First-principles data

Co2CuAg (Pmm2) by WC (remark: doubtful: it includes the strain energy of another functional's geometry) => energy of mixing from CoAg and CoCu in the P-6m2 structure 31.91 meV/atom